Computed values

Calculations on MoO2Cl2 adsorbed on a full inhibitor layer of HCOOH (bound by HCOOH + NH2* → CHO2* + NH3; 4.3 per nm²) on amorphous Si₃N₄, surface groups: 4.3 NH₂/nm² + 4.3 NH/nm² (1.16 nm² surface unit cell) with r²SCAN+rVV10 (remark: not checked against measurements; one patch of a glass that a learned potential made; the slab has a lower form) yield a non-dissociative adsorption energy (negative if bound) of -0.99 eV.
Calculations on the recoil ejection of Cl from the surface of initially bare Cu(111), then modified (added Cl: 6.1 per nm²) (kick along the outward normal to the Cl atom, which has 3 Cl-Cu bonds to the surface and is outermost, 0.66 nm² cell at 0 K) with r²SCAN molecular dynamics (remark: this method missed its lab check on differences between elements' cohesive energies) yield a minimum recoil energy for ejection of 3.65 eV and a threshold recoil energy / frozen-atom removal energy of 1.05.
Calculations on an isolated pair of neutral F and As atoms (lowest electronic state found, relative to the separate atoms) with scalar-relativistic CCSD(T) (remark: not checked against measurements) yield an interatomic potential at 0.5 Å of 599.9 eV, an interatomic potential at 0.6 Å of 343.7 eV, an interatomic potential at 0.7 Å of 208.2 eV, an interatomic potential at 0.8 Å of 122.6 eV, an interatomic potential at 0.9 Å of 69.54 eV and an interatomic potential at 1 Å of 37.82 eV.
Calculations on H₂O₂-mediated Si–O bond scission in the SiO₂ model cluster Si(OSiH₃)₂F-OSiH₃ in water without cleavage of the etchant's O–O bond (plus 3 explicit H2O, etchant conc. 1 M, proceeding associatively) with ωB97M-V/C-PCM//B3LYP-D4 (remark: this method missed its lab check; the change with temperature is unreliable) yield a base-10 logarithm of the per-bond Eyring rate in s⁻¹ at 80 °C and an etchant concentration of 1 mol L⁻¹ of -0.9.